DFT results

2,2,6,6-tetramethyl-3,5-heptanedione (enol) adsorbed on bare Cu(111), coverage 0.67 per nm², intact / r²SCAN+rVV10 / shortest interfacial O-Cu bond, adsorbate O to substrate Cu: 2.34 angstrom / largest-magnitude change in C-O bond length on adsorption (signed): 0.017 angstrom / maximum change in C–C bond length upon adsorption: -0.011 angstrom / largest-magnitude change in O-H bond length on adsorption (signed): -0.010 angstrom